First-principles data

Compound; Space group; Method; Result
NiAs-type BaO; P63/mmc; r²SCAN+rVV10; "max. Brillouin FOM (n⁷p²/ρv) 116.7 10⁻⁹ m² s/kg; orientation-averaged dn/dp 5.26 10⁻³ per GPa; maximum stress-optic coefficient 14.8 per TPa; maximum acousto-optic figure of merit M2 for longitudinal waves 3.03 10⁻¹⁵ s³/kg"
RbBrClF; #8; r²SCAN+rVV10; max. Brillouin FOM (n⁷p²/ρv) 1293.6 10⁻⁹ m² s/kg
SrPbS2; I41/amd; r²SCAN+rVV10; "max. Brillouin FOM (n⁷p²/ρv) 2839 10⁻⁹ m² s/kg; orientation-averaged dn/dp 18.47 10⁻³ per GPa; maximum stress-optic coefficient 35.12 per TPa; maximum acousto-optic figure of merit M2 for longitudinal waves 58.17 10⁻¹⁵ s³/kg"
Cs2Sn(OH)6; R-3; r²SCAN+rVV10; "max. Brillouin FOM (n⁷p²/ρv) 176.7 10⁻⁹ m² s/kg; orientation-averaged dn/dp 18.69 10⁻³ per GPa; maximum stress-optic coefficient 6.8 per TPa; maximum acousto-optic figure of merit M2 for longitudinal waves 15.77 10⁻¹⁵ s³/kg"
MgBiSe2I; #12; r²SCAN+rVV10; "max. Brillouin FOM (n⁷p²/ρv) 2137 10⁻⁹ m² s/kg; orientation-averaged dn/dp 40.18 10⁻³ per GPa; maximum stress-optic coefficient 37 per TPa; maximum acousto-optic figure of merit M2 for longitudinal waves 124.4 10⁻¹⁵ s³/kg"